[harmonic transition-state theory on RPBE//rev-vdW-DF2] Ta(CH3)3Cl2* → Ta(CH2)(CH3)2Cl2* + H* step on Al-terminated Al3Ta(110) at a C2H5 precoverage of 5.0 nm⁻², A = 1.4 nm² (remark: the layer rearranges into a higher form than its reference, and a lower one may exist; a lower path may have been missed; may be too fast, as any rise to the separated fragments isn't counted): log10 of the reaction probability per collision from the gas (300 °C, if the layer doesn't block it) = -37.4